Formula	Space group	Method	Average DOS within approximately ±0.2 eV of the Fermi level [states/eV per atom]	Fermi-surface average of v_F [10⁵ m/s]
ordered HgS0.5Se0.5	R-3m	DFT-r2SCAN	0.412	4.683